DFT results

With mBEEF, we obtain for rhombohedral IrMo3Zr2 (R-3m, no. 166) a density of states N(E) averaged over approximately E_F ± 0.2 eV of 0.727 states/eV per atom.
With mBEEF, we obtain for Mg3Zn2 (P-3m1) a density of states N(E) averaged over approximately E_F ± 0.2 eV of 0.224 states/eV per atom.